Ba6Lu2W3O18 (R-3m) / r2SCAN / K/G 1.92 / P-wave velocity VP 5.13 km s⁻¹ / S-wave velocity VS 2.84 km s⁻¹ / mean acoustic wave velocity 3.16 km s⁻¹ / characteristic Debye temperature Θ 386 K / minimum lattice thermal conductivity 1.0 W/mK
Tl3Zn2NiF9 (P-3m1) / r²SCAN+U / electron effective mass in the ab plane 1.6 mₑ / effective mass of electrons along the crystallographic c axis 2.9 mₑ
Mg4ZrRh5 (P4/mmm) / r2SCAN / Zr 4d orbital occupancy per atom 2.9 / occupied Zr 4d band center relative to the Fermi level -3.14 eV / Rh 4d orbital occupancy per atom 8.7 / occupied Rh 4d band center relative to the Fermi level -2.11 eV
orthorhombic Hf3TiIn (Cmcm) / r2SCAN / E_f -0.1 eV per atom